Simulation summary

* Cs1 La1 S1 Te1 (No. 160), neutral Cs vacancy defect, 28-atom supercell: r2SCAN+rVV10 (remark: doubtful: the moment doesn't fit the electron count, so bands are partly filled on this k-mesh) net spin magnetic moment per cell 0.554 μB, max. atomic spin moment m_s 0.073 μB
* stannite Cu2CdSnS4 (I-42m), V substituting for Sn, 1 in 4: MS1 net spin magnetic moment per cell 1.001 μB, max. atomic spin moment m_s 1.433 μB
* S4 Se6 Sn4 Zr1 (No. 156), P-on-Se substitution (site 4 of 6), substituted fraction x = 1/18: r2SCAN+D3(BJ) (remark: doubtful: the moment doesn't fit the electron count, so bands are partly filled on this k-mesh) net spin magnetic moment per cell 0.750 μB, max. atomic spin moment m_s 0.182 μB
* Ag4 S1 Se1 (No. 99), Pb-on-Ag substitution, substituted fraction x = 1/16: BLYP (remark: doubtful: the moment doesn't fit the electron count, so bands are partly filled on this k-mesh) net spin magnetic moment per cell 0.778 μB, max. atomic spin moment m_s 0.244 μB
* BiInO3 (R3c), Ge substituting for Bi, 1 in 8: SOGGA net spin magnetic moment per cell 0.999 μB, max. atomic spin moment m_s 0.325 μB
* Ni2GeO4 (I41/amd), In substituting for Ge, 1 in 4: PBEsol net spin magnetic moment per cell 15 μB, max. atomic spin moment m_s 1.506 μB
* cubic BaZrO3 (Pm-3m), W substituting for Zr, 1 in 8: PBEsol (remark: doubtful: the moment doesn't fit the electron count, so bands are partly filled on this k-mesh) net spin magnetic moment per cell 1.333 μB, max. atomic spin moment m_s 0.536 μB
* CsCaSbCl6 (P312), Pb substituting for Sb, 16.7% Pb: HSE06 net spin magnetic moment per cell 1 μB, max. atomic spin moment m_s 0.093 μB